Simulation summary

ordered Ge0.3Si0.7 in R3m, P incorporated on the Ge sublattice (site 2 of 3), 1 in 9 by PBEsol (remark: doubtful: it includes the strain energy of another functional's geometry) => energy of substitution 0.2 eV
MoSi8VW2 in P-1 by PET-OMAD-S (machine-learned potential) => bulk modulus B0 202 GPa
CoAgCu in P21/m, (010) surface, 5.4 Å film by PBE => density of states within about 0.2 eV of the Fermi energy 0.896 states/eV per atom, spin polarisation in the vicinity of the Fermi level -58.55 %, largest atomic spin magnetic moment 1.854 μ_B
EuPbS2 in R-3m by WC => computed highest occupied to lowest unoccupied eigenvalue gap 0.000 eV
lautite (AsCuS), neutral As vacancy, 24-atom cell by optB88-vdW => density of states within about 0.4 eV of the Fermi energy 0.283 states/eV per atom
N3NbTi2 in I4/mmm, Sn incorporated on the Nb sublattice, 1 in 5 by SevenNet-l3i5 (machine-learned potential) => energy of substitution 4.8 eV
Cu3Ni2 (10-11) in R-3m, 4.3 Å film by PBEsol => density of states within about 0.2 eV of the Fermi energy 1.111 states/eV per atom
ordered Zr0.25Hf0.75O2 in P2/m, Cl incorporated on the O sublattice (site 3 of 4), 1 in 16 by HSE06+D3(BJ) => computed highest occupied to lowest unoccupied eigenvalue gap 0.788 eV, largest atomic spin magnetic moment 0.178 μ_B
AgAl in P-6m2, (11-20) surface, 8.8 Å film by PBEsol => γ_surf 1.1 J m-2
GaAlNAs in Pmm2, Si substituting for N, 1 in 8 by r2SCAN => energy of substitution 1.6 eV
ordered GaTa0.25Nb0.75O4 in I-42m by MACE-MPA-0 (machine-learned potential) => bulk modulus B0 168 GPa
Ag4Co2Cu8NiRh in P4mm by r2SCAN => density of states within about 0.4 eV of the Fermi energy 0.445 states/eV per atom, spin polarisation in the vicinity of the Fermi level -12.25 %, largest atomic spin magnetic moment 1.876 μ_B